Computed values

Q: What does PET-OMAD-S (machine-learned potential) give for Hf4AuC2P (11-20) in P-6m2 (slab thickness = 6.6 Å)?
A: The surface energy is 2.32 J/m2.

Q: What does PBEsol give for LiSrP (11-20) in P63/mmc (slab thickness = 8.7 Å)?
A: The surface energy is 0.92 J/m2.

Q: What does PBEsol give for TaAs2 (010) in C2/m (slab thickness = 5.1 Å)?
A: The surface energy is 1.94 J/m2.

Task: estimate the PBEsol result for Sn2GeSe3 (11-20) in P3m1 (slab thickness = 6.2 Å).
Answer: surface energy 0.43 J/m2

Task: estimate the HISS result for InGa2As3 (110) in C2221 (slab thickness = 16.5 Å) (remark: doubtful: it includes the strain energy of another functional's geometry).
Answer: surface energy 1.03 J/m2

Task: estimate the HSE06 result for USn3 (111) in Pm-3m (slab thickness = 5.2 Å) (remark: not the ground state; doubtful: it includes the strain energy of another functional's geometry).
Answer: surface energy 0.52 J/m2

Q: What does PBEsol give for the (010) surface of In2Ga2STe5 in Cm (6.2 Å film) (remark: doubtful: the cells may differ in a second way, such as a distortion that only some of them made, so their differences needn't come from the stated change)?
A: The surface energy is 0.37 J/m2.

Q: What does PET-OMat-S (machine-learned potential) give for TlNiO3 (001) in Pnma (slab thickness = 7.8 Å)?
A: The surface energy is 0.87 J/m2.

Q: What does PBEsol give for Ta2Nb (10-10) in P-3m1 (slab thickness = 8.0 Å)?
A: The surface energy is 2.95 J/m2.

Q: What does LDA give for Co2AlSi (110) in P4/mmm (slab thickness = 7.6 Å) (remark: doubtful: it includes the strain energy of another functional's geometry)?
A: The surface energy is 2.27 J/m2.

Q: What does HSE06 give for AuSnBi (110) in F-43m (slab thickness = 12.1 Å) (remark: doubtful: it includes the strain energy of another functional's geometry)?
A: The surface energy is 0.43 J/m2.

Task: estimate the HSEsol result for the (001) surface of BaIrAs2 in Cmcm (4.5 Å film) (remark: doubtful: it includes the strain energy of another functional's geometry).
Answer: surface energy 0.70 J/m2

Task: estimate the LDA result for FePd3 (11-20) in R-3m (slab thickness = 6.8 Å) (remark: doubtful: it includes the strain energy of another functional's geometry).
Answer: surface energy 2.31 J/m2

Task: estimate the r2SCAN result for Zr3Ir2RhAl3 (10-10) in P-62m (slab thickness = 18.3 Å).
Answer: surface energy 2.20 J/m2

Task: estimate the PET-OMat-S (machine-learned potential) result for MnFeGa (110) in I4mm (slab thickness = 9.2 Å).
Answer: surface energy 1.80 J/m2

Task: estimate the HISS+SOC result for InSnI3 (001) in C2/m (slab thickness = 11.6 Å) (remark: doubtful: it includes the strain energy of another functional's geometry).
Answer: surface energy 0.04 J/m2